{"formula": "silicon diselenide", "sg": "I4/mcm", "case": "substitutional phosphorus impurity at the silicon site", "xc": "r2SCAN+rVV10 with HSE06 band edges", "donor level (+/0) above Ev [eV]": 1.06, "donor level (+/0) below Ec [eV]": 1.44, "acceptor level (0/-) above Ev [eV]": 1.72, "acceptor level (0/-) below Ec [eV]": 0.78}
{"formula": "YPbCsO3", "sg": "P2_1/m", "xc": "r2SCAN+rVV10", "formation enthalpy [eV per atom]": -2.42}
{"formula": "Mn2La2O3Se2(101) surface", "sg": "I4/mmm", "case": "terminated by a half-occupied layer of MnO over La, from the bulk band edges", "xc": "hybrid DFT (HSE06)", "ionization potential [eV]": 3.72}
{"formula": "Co2SrGe2(101) surface", "sg": "I4/mmm", "case": "terminated by a half-occupied layer of Sr over Co", "xc": "DFT (r2SCAN)", "work function Φ [eV]": 2.42}
{"formula": "Mg2GeS4", "sg": "Pnma", "case": "S vacancy, site 8d at 0.17 0.52 0.25", "xc": "r2SCAN with HSE06 band edges", "remark": "further charges may be stable", "spectral width of the emission at T = 300 K (e⁻ capture, initial q = +1) [eV]": 0.59}
{"formula": "Mo2Zn3O9", "sg": "P2_1/m", "case": "oxygen monovacancy, 2e site (0.34, 0.25, 0.74)", "xc": "hybrid DFT (HSE06)", "remark": "further charges may be stable", "transition level (2+/0) above Ev [eV]": 2.61, "transition level (2+/0) below Ec [eV]": 1.88, "acceptor level (0/-) above Ev [eV]": 3.89, "acceptor level (0/-) below Ec [eV]": 0.60}
{"formula": "ZnBaTe2O7", "sg": "Ama2", "case": "substitutional nitrogen impurity at the oxygen site, Wyckoff position 4b at (0.25, 0.48, 0.97)", "xc": "hybrid DFT (HSE06)", "double donor level (2+/+) above Ev [eV]": 0.68, "double donor level (2+/+) below Ec [eV]": 2.89, "donor level (+/0) above Ev [eV]": 1.59, "donor level (+/0) below Ec [eV]": 1.98, "acceptor level (0/-) above Ev [eV]": 1.74, "acceptor level (0/-) below Ec [eV]": 1.84}
{"formula": "IrMn5(010) surface", "sg": "Cmmm", "case": "terminated by 2 Mn over MnIr", "xc": "DFT (r2SCAN)", "work function Φ [eV]": 4.24}
{"formula": "wurtzite-derived cadmium germanium nitride", "case": "substitutional aluminum impurity at the germanium site", "xc": "r2SCAN with HSE06 band edges", "remark": "further charges may be stable", "number of unpaired electrons (q = 0)": 1, "number of unpaired electrons (q = -1)": 0.00}
{"formula": "L12 Pd3Ti(110) surface", "case": "terminated by a half-occupied layer of Pd over TiPd", "xc": "DFT (r2SCAN)", "perpendicular relaxation of the outermost palladium atoms away from the slab's central plane [angstrom]": -0.11}
{"formula": "MgCo2S4", "sg": "Fd-3m", "case": "(110) surface, ending in S over Co", "xc": "DFT (r2SCAN)", "work function Φ [eV]": 5.92}
{"formula": "tetragonal yttrium oxyfluoride", "case": "substitutional zirconium impurity at the yttrium site", "xc": "r2SCAN with HSE06 band edges", "number of unpaired electrons (q = +1)": 0.00, "number of unpaired electrons (q = 0)": 1, "number of unpaired electrons (q = -1)": 0.00}
{"formula": "AgGdSe2(100) surface", "sg": "I4_1md", "case": "terminated by AgGdSe2 over AgGdSe2, from the bulk band edges", "xc": "r2SCAN+rVV10", "EA [eV]": 3.19}
{"formula": "CdPtGeO5", "sg": "C2/c", "case": "Co on Pt's site", "xc": "r2SCAN with HSE06 band edges", "acceptor level (0/-) above Ev [eV]": 1.06, "acceptor level (0/-) below Ec [eV]": 1.30, "double acceptor level (-/2-) above Ev [eV]": 1.98, "double acceptor level (-/2-) below Ec [eV]": 0.38}
{"formula": "α-alumina", "sg": "R-3c", "case": "substitutional nitrogen impurity at the oxygen site adjacent to a substitutional nitrogen impurity at the oxygen site", "xc": "hybrid DFT (HSE06)", "remark": "N_O–N_O(+4) may not be converged; the host may rearrange around N_O–N_O(+4)", "complex binding energy (N_{O}²⁺ + N_{O}²⁺ -> (N_{O}-N_{O})⁴⁺, positive = bound) [eV]": 2.26}
{"formula": "GaHf2C(10-11) surface", "sg": "R-3m", "case": "terminated by a half-occupied layer of Ga over Hf", "xc": "DFT (r2SCAN)", "perpendicular relaxation of the outermost gallium atoms away from the slab's central plane [angstrom]": -0.53}
{"formula": "calcium selenite(001) surface", "sg": "P2_1/c", "case": "terminated by O over Ca, from the bulk band edges", "xc": "DFT (r2SCAN)", "ionization potential [eV]": 5.99}
{"formula": "silver indium telluride", "sg": "I-42d", "case": "neutral tellurium monovacancy, in the tellurium-rich limit", "xc": "r2SCAN+rVV10", "formation energy before relaxation [eV]": 3.23, "change in net magnetic moment [μ_B]": 0.0}
{"formula": "Sc5As4Se", "sg": "Immm", "case": "(001) surface, ending in half a plane of ScSe over As", "xc": "DFT (r2SCAN)", "surface energy σ [J m⁻²]": 0.96}
{"formula": "AgBi3O10P2", "sg": "P1", "case": "substitutional strontium impurity at the silver site, in equilibrium with the host's decomposition products", "xc": "r2SCAN with HSE06 band edges", "defect formation enthalpy with the Fermi energy at midgap [eV]": 2.05}
{"formula": "lithium hydrogen sulfate(011) surface", "sg": "P2_1/c", "case": "terminated by HO over O, from the bulk band edges", "xc": "r2SCAN+rVV10", "EA [eV]": 1.29}
{"formula": "NaCsTe", "sg": "P4/nmm", "case": "substitutional antimony impurity at the tellurium site, at the chemical potential limit most favorable to the defect", "xc": "r2SCAN+rVV10 with HSE06 band edges", "defect formation enthalpy with the Fermi energy at midgap [eV]": 0.66}
{"formula": "CsPb(CO3)F", "sg": "P-6m2", "case": "(10-11) surface, ending in F over Pb and, on the other side, ending in 2 O over C", "xc": "DFT (r2SCAN)", "average surface energy [J m⁻²]": 0.27, "half the trace of the mean surface stress tensor (tensile positive) [N/m]": 0.1}
{"formula": "Al2GaIr2NiTi3(011) surface", "sg": "Amm2", "case": "terminated by TiNiAl over Al", "xc": "DFT (r2SCAN)", "work function Φ [eV]": 4.51}
{"formula": "Rb3Ta(O2)4", "sg": "I-42m", "case": "(101) surface, ending in half a plane of Rb over O", "xc": "DFT (r2SCAN)", "surface energy σ [J m⁻²]": 0.32}
{"formula": "silver lanthanum tungstate(110) surface", "sg": "C2/m", "case": "terminated by O over O and LaAgO2, from the bulk band edges", "xc": "hybrid DFT (HSE06)", "ionization potential [eV]": 7.28}
{"formula": "Sn2CoO5(100) surface", "sg": "Cmcm", "case": "terminated by Sn2CoO5 over Sn2CoO5", "xc": "r2SCAN+U", "m_loc of the uppermost Co sites [μ_B]": 2.55}
{"formula": "AgVO3·H2O", "sg": "Pnma", "case": "Ag vacancy, in the growth that favours it most", "xc": "r2SCAN+rVV10 with HSE06 band edges", "remark": "further charges may be stable", "defect formation enthalpy with the Fermi energy at midgap [eV]": 0.59}
{"formula": "hafnium silicate", "sg": "I4_1/amd", "case": "substitutional nitrogen impurity at the oxygen site", "xc": "hybrid DFT (HSE06)", "acceptor level (0/-) above Ev [eV]": 2.57, "acceptor level (0/-) below Ec [eV]": 4.67}
{"formula": "YSbSe3", "sg": "P2_1/m", "case": "substitutional dysprosium impurity at the yttrium site, at the chemical potential limit most favorable to the defect", "xc": "r2SCAN+rVV10 with HSE06 band edges", "defect formation enthalpy with the Fermi energy at midgap [eV]": 0.07}
{"formula": "Zr2TaC2", "sg": "C2/c", "case": "(010) surface, ending in Zr over ZrC2", "xc": "DFT (r2SCAN)", "average surface stress (fxx + fyy)/2 (positive in tension) [N/m]": 0.7}
{"formula": "Ti3HfSe", "sg": "Pnma", "case": "neutral selenium monovacancy, in the selenium-rich limit", "xc": "DFT (r2SCAN)", "defect formation enthalpy ΔHf [eV]": 4.27}